Simulation summary

crystal  symmetry  case  functional  remark  result
La2Au4ZnGa3  P-4m2, no. 115  Li at the Ga position (5-fold site), 1 out of 12  PBEsol  doubtful  ΔE_sub 0.58 eV
ordered Hf0.75Zr0.25C (110) surface  P4/mmm, no. 123  11.6 Å thick  HISS  doubtful: it includes the strain energy of another functional's geometry  γ_surf 1.90 J/m^2
Sn3S4Se2  C2/m, no. 12  -  HSE06@PBE  -  computed direct gap E_g,dir 1.735 eV
AlPS4  C2/m, no. 12  -  r²SCAN+D3(BJ)  -  lattice parameter along the a axis 10.88 Å; b-axis lattice constant 7.290 Å; lattice constant c 6.130 Å
SrRu2Ge2  I4/mmm  (101) surface, 4.0 Å film  WC  -  DOS within ~0.2 eV of E_F 0.916 states/eV per atom
SrCa5Se6 (010) surface  C2/m, no. 12  12.6 Å thick  r2SCAN  -  γ_surf 0.91 J/m^2
V2MoGe2  P4/mbm, no. 127  -  LAK  doubtful: it includes the strain energy of another functional's geometry  heat of formation -0.15 eV per atom
LaIrSbO (101) surface  P4/nmm, no. 129  7.6 Å thick  HSE06  -  vacuum work function 3.68 eV